DFT results

We ran r²SCAN on Ti$_{3}$CAsN (P$\bar{3}$m1, #164) and found that its shear modulus μ is 136 GPa, its Young's modulus of elasticity is 335 GPa, its Poisson ratio (ν) is 0.23, its mass density is 5.68 g cm⁻³, its K is 210 GPa and its A$_{U}$ is 0.15. We ran r²SCAN on Sc6As3PS2 (C2/m) and found that its shear modulus μ is 67.6 GPa, its Young's modulus of elasticity is 165 GPa, its Poisson ratio (ν) is 0.22, its mass density is 4.23 g cm⁻³, its K is 96.9 GPa and its A$_{U}$ is 0.32. When Ni2InGa2 (P-3m1) is calculated with r²SCAN, the shear modulus μ is 54.8 GPa, the Young's modulus of elasticity is 144 GPa, the Poisson ratio (ν) is 0.31, the mass density is 8.17 g cm⁻³, the K is 125 GPa and the A$_{U}$ is 0.37. We ran r²SCAN on La2AgGaS5 (Cmc21) and found that its shear modulus μ is 29.7 GPa, its Young's modulus of elasticity is 77.6 GPa, its Poisson ratio (ν) is 0.31, its mass density is 5.11 g cm⁻³, its K is 64.2 GPa and its A$_{U}$ is 0.47.